{"formula": "Al4MgNiMn2", "sg": "Pmmm, orthorhombic", "xc": "r2SCAN meta-GGA", "calculated band gap [eV]": 0.0}
{"formula": "Fe2NF2Cl", "sg": "Pmmm", "xc": "SevenNet-0 (machine-learned potential)", "remark": "not the ground state", "lowest optical phonon at the zone centre (negative if imaginary) [cm⁻¹]": -69.20}
{"formula": "AlGaInSb3", "sg": "Imm2, orthorhombic", "case": "uniaxially strained by -0.5% along [001]", "xc": "PBE+D3", "volume [Å³ per atom]": 32}
{"formula": "AlB2As3", "sg": "R32, rhombohedral", "xc": "GGA-PBEsol", "density of states within about 0.4 eV of the Fermi level [states/eV per atom]": 0.326}
{"formula": "Hf6BSnSi", "sg": "P-6, hexagonal", "xc": "GGA-PBEsol", "density [g/cm³]": 12.30, "mean distance to the nearest neighbour [Å]": 2.653, "lattice constant a [Å]": 7.360, "lattice constant c [Å]": 3.536, "mean distance from the Hf site to its first shell of neighbours [Å]": 2.941}
{"formula": "NiFe3B4", "sg": "Pmn2_1, orthorhombic", "xc": "GGA-PBEsol", "density of states within about 0.4 eV of the Fermi level [states/eV per atom]": 0.654, "spin polarisation near the Fermi level [%]": -51.11, "largest spin moment on one atom [μB]": 1.142}
{"formula": "GeSi3O8", "sg": "Cmmm, orthorhombic", "xc": "DFT-LDA", "hole mass (harmonic mean over directions) [m_e]": 1.216}
{"formula": "GeSiO4", "sg": "C2, monoclinic", "case": "fixed SnSiO4 cell", "xc": "WC", "calculated band gap [eV]": 3.8}